## ordered Sn0.375Si0.625 [P-43m]
r²SCAN results
volume per atom: 25.2 Å³ per atom

## ordered Si0.5Ge0.5 [P3m1]
GGA-PBE results
volume per atom: 22.1 Å³ per atom

## LiZn3 [P63/mmc]
MACE-MPA-0 (machine-learned potential) results
volume per atom: 14.5 Å³ per atom

## ordered In0.5Al0.5As [Cm]
r²SCAN results
volume per atom: 25.5 Å³ per atom